DFT results

zinc-blende CdSe(110) surface [F4̄3m], 4.4 Å thick film by revPBE -> ionization energy 5.67 eV; vs experiment: CdSe (phase not stated): ionisation energy = 6.62 eV (single crystal, (110) face, 1x1 surface)
GaS [P-6m2], sheet, 4 layers by PBE+D3(BJ) -> ionization energy 5.67 eV; vs experiment: GaS (P63/mmc): ionisation energy = 6.5 eV